Computed values

[r²SCAN+rVV10] C4H7LiO6 (P2_1/c): shortest H–O distance = 0.97 Å, shortest H–C distance = 1.08 Å, shortest C–O distance = 1.24 Å, shortest Li–O distance = 1.92 Å